formula	symmetry	case	method	remark	result
theta-dinickel silicide	-	-	DFT-PBE	-	density of states within about 0.2 eV of the Fermi level 0.561 states/eV per atom
CoNi2Ge6	I4/mmm	-	MS2	-	density of states within about 0.2 eV of the Fermi level 0.297 states/eV per atom
Ga2NP	R3m	-	PBE+D3(BJ)	-	density of states within about 0.2 eV of the Fermi level 0.076 states/eV per atom
InAuO	Cmme	at 6 GPa	DFT-r2SCAN	-	density of states within about 0.2 eV of the Fermi level 0.105 states/eV per atom
HfV2Si3	Cmmm	on the lattice of HfTi2Si3	PW91	-	density of states within about 0.2 eV of the Fermi level 0.790 states/eV per atom
CuAl2-type Ta2Ni	I4/mcm	-	DFT-PBE	-	density of states within about 0.2 eV of the Fermi level 0.976 states/eV per atom
AuNiO2	P63/mmc	-	DFT (LDA)	-	density of states within about 0.2 eV of the Fermi level 0.625 states/eV per atom; spin polarisation near the Fermi level 39.20 %; largest spin moment on one atom 0.386 μB
CdI2-type iridium ditelluride	-	+2% biaxial strain in the (0001) plane	r²SCAN+rVV10	-	density of states within about 0.2 eV of the Fermi level 0.560 states/eV per atom; mean Fermi velocity 6.030 10⁵ m/s
AuAg2Sn3	Fmm2	-	DFT-PBEsol	doubtful	density of states within about 0.2 eV of the Fermi level 0.352 states/eV per atom
InZnAs	F-43m	-	PBE+D3	-	density of states within about 0.2 eV of the Fermi level 0.321 states/eV per atom; mean Fermi velocity 8.365 10⁵ m/s
TaMoSe4	Cm	-	PBE+D3(BJ)	-	density of states within about 0.2 eV of the Fermi level 0.529 states/eV per atom
SnSi4	R3m	on the lattice of GeSi4	DFT-PBEsol	-	density of states within about 0.2 eV of the Fermi level 0.105 states/eV per atom
Co5Cu	P-62m	+2.4% uniaxial strain along [1-100]	vdW-DF2	-	density of states within about 0.2 eV of the Fermi level 0.732 states/eV per atom; spin polarisation near the Fermi level -61.40 %; largest spin moment on one atom 1.601 μB
MgCd2SnO4	P3m1	on the lattice of MgCd2ZnO4	DFT-r2SCAN	-	density of states within about 0.2 eV of the Fermi level 0.094 states/eV per atom
NbWO5	Amm2	on the lattice of IrWO5	DFT-PBEsol	-	density of states within about 0.2 eV of the Fermi level 0.340 states/eV per atom
HfZr2V2N5	R-3m	+4.5% biaxial strain in the (11-20) plane, other dimensions held	DFT-PBE	-	density of states within about 0.2 eV of the Fermi level 0.575 states/eV per atom